DFT-r2SCAN gives FeRuAl2 (space group I4/mmm, No. 139) an energy above the convex hull of 109 meV atom⁻¹, a cohesive energy (E_coh) of 5.01 eV/atom, a Fermi-level density of states of 0.65 per eV per atom, a Sommerfeld parameter γ from the bare DOS at E_F of 6.16 mJ/(mol K²) and a D_calc of 6.70 g/cm^3.
r2SCAN+rVV10 predicts that PuI4 (space group P-1, No. 2) has an energy above the convex hull of 75 meV atom⁻¹.
r2SCAN+rVV10 gives La6IrI10 (space group P-1, No. 2) an energy above the convex hull of 12 meV atom⁻¹, a cohesive energy (E_coh) of 4.38 eV/atom, a D_calc of 5.39 g/cm^3 and a formation energy E_f calculated with spin–orbit coupling (SOC) of -1.571 eV/atom.
DFT-r2SCAN predicts that CeAlH6 (space group R-3) has an energy above the convex hull of 0.0 meV atom⁻¹, a cohesive energy (E_coh) of 3.10 eV/atom and a D_calc of 3.91 g/cm^3.
r2SCAN+rVV10 predicts that Ba2AgP3 (space group Fmmm) has an energy above the convex hull of 148 meV atom⁻¹, a cohesive energy (E_coh) of 3.85 eV/atom, a Fermi-level density of states of 0.31 per eV per atom, a Sommerfeld parameter γ from the bare DOS at E_F of 4.38 mJ/(mol K²) and a D_calc of 5.01 g/cm^3.
DFT-r2SCAN predicts that Rb2AgF5 (space group P4/mmm) has an energy above the convex hull of 18 meV atom⁻¹.
DFT-r2SCAN predicts that antiperovskite Sm3TlC has an energy above the convex hull of 0.0 meV atom⁻¹ and a formation energy E_f calculated with spin–orbit coupling (SOC) of -0.507 eV/atom.
r2SCAN+rVV10 predicts that Sr5P2 (space group C2/c, No. 15) has an energy above the convex hull of 64 meV atom⁻¹, a cohesive energy (E_coh) of 3.26 eV/atom, a Fermi-level density of states of 0.011 per eV per atom and a Sommerfeld parameter γ from the bare DOS at E_F of 0.21 mJ/(mol K²).
DFT-r2SCAN predicts that TiV6Sn6 (space group P6/mmm, No. 191) has an energy above the convex hull of 12 meV atom⁻¹, a Fermi-level density of states of 0.39 per eV per atom, a Sommerfeld parameter γ from the bare DOS at E_F of 12.0 mJ/(mol K²), a D_calc of 7.49 g/cm^3 and a formation energy E_f calculated with spin–orbit coupling (SOC) of -0.164 eV/atom.
DFT-r2SCAN predicts that Sm3GaC (space group Pm-3m, No. 221) has an energy above the convex hull of 17 meV atom⁻¹.
DFT-r2SCAN gives La2CuSi2 (space group C2/m, No. 12) an energy above the convex hull of 25 meV atom⁻¹, a cohesive energy (E_coh) of 4.93 eV/atom, a Fermi-level density of states of 0.28 per eV per atom and a Sommerfeld parameter γ from the bare DOS at E_F of 3.25 mJ/(mol K²).
DFT-r2SCAN gives K2PaNpN4 (space group P2/m, No. 10) an energy above the convex hull of 32 meV atom⁻¹.